DFT results

When the reaction Si3H8(g) + H* → SiH3* + Si2H6(g) (exchange with a surface group; the molecule's Si atom gives one of its own H atoms to the leaving group, and takes the surface's) at a surface Si atom on H-passivated Si(001)-(2×1) with −1.5% biaxial in-plane strain (surface supercell of 2.29 nm²) is calculated with transition-state theory on ωB97M-V//r²SCAN+rVV10 (remark: not checked against measurements; a higher saddle may lie on the way), the base-10 logarithm of the rate constant (s⁻¹) at 800 °C, with the adsorbed state as the initial state is 3.6 and the base-10 logarithm of the rate constant (s⁻¹) at 1000 °C, with the adsorbed state as the initial state is 5.1.
We ran transition-state theory on ωB97M-V//r²SCAN+rVV10 on the reaction O-AlMe2* + H2O + H2O → O-AlMe(OH)* + CH4 + H2O (co-reactant's ligand exchange; following O-H* + AlMe3 → O-AlMe2* + CH4; the grafted Al is bonded to one O and one OH of the surface) on α-cristobalite SiO2(101) with single silanols (one OH per surface Si) at 4.9 per nm² (surface supercell of 1.63 nm²) (remark: r2SCAN+rVV10 missed its lab check on barriers; other bonds change too) and found that its base-10 logarithm of the rate constant (s⁻¹) at 100 °C, with the adsorbed state as the initial state is 4.0, its base-10 logarithm of the rate constant (s⁻¹) at 200 °C, with the adsorbed state as the initial state is 5.9, its base-10 logarithm of the rate constant (s⁻¹) at 300 °C, with the adsorbed state as the initial state is 7.1 and its base-10 logarithm of the rate constant (s⁻¹) at 400 °C, with the adsorbed state as the initial state is 8.0.
We ran transition-state theory on rev-vdW-DF2//r²SCAN+rVV10 on the reaction Si-H* + Zr(NMe2)4 → Si-Zr(NMe2)3* + HNMe2 (ligand exchange on a hydrogen-ended surface) on Si0.5Ge0.5 (100) (2x1, H termination, 1 H/dimer atom) (surface supercell of 1.22 nm²) (remark: not checked against measurements; a lower path may exist; one random arrangement of the alloy) and found that its base-10 logarithm of the rate constant (s⁻¹) at 100 °C, with the adsorbed state as the initial state is 7.2, its base-10 logarithm of the rate constant (s⁻¹) at 200 °C, with the adsorbed state as the initial state is 8.4, its base-10 logarithm of the rate constant (s⁻¹) at 300 °C, with the adsorbed state as the initial state is 9.2 and its base-10 logarithm of the rate constant (s⁻¹) at 400 °C, with the adsorbed state as the initial state is 9.7.